First-principles data

Ga$_7$P$_3$As$_2$Sb$_2$ (No. 160) by PET-OMat-S (machine-learned potential) (remark: without LO-TO splitting) => highest phonon wavenumber at q = 0 (without LO–TO splitting) 347 cm⁻¹
FeSi-type RuGe, uniaxially strained by -1% along [001] by DFT (r2SCAN) => mean atomic volume 14 Å³/atom
TiTaMoRu (P4mm) by MS0 => D(E) averaged from about 0.2 eV below to about 0.2 eV above E$_F$ 0.702 states/eV per atom, mean magnitude of the group velocity on the Fermi surface 4.253 10⁵ m/s
NiTi$_2$ (No. 139), biaxially strained by +1.2% in the (001) plane by PET-OMAD-S (machine-learned potential) (remark: without LO-TO splitting) => highest phonon wavenumber at q = 0 (without LO–TO splitting) 317 cm⁻¹
Sr2AgAs (R-3m), on the lattice of Sr2AgP by DFT (LDA) => calculated E$_{gap}$ 0.1 eV
In$_2$Au$_2$Ca (No. 139) by DFT-PBEsol => formation energy per atom -0.5 eV per atom
Zn$_3$Cd$_4$S$_6$Se (No. 160), +1% biaxial (0001) strain at constant perpendicular cell length by SevenNet-l3i5 (machine-learned potential) => lowest zone-center optical phonon frequency (negative if imaginary) 23.44 cm⁻¹
Mn3Ga2Al (Cmmm) by r2SCAN+rVV10 => D(E) averaged from about 0.2 eV below to about 0.2 eV above E$_F$ 0.443 states/eV per atom, electron spin polarization in an energy window around E$_F$ -33.80 %, largest local magnetic moment (spin contribution) 2.971 Bohr magnetons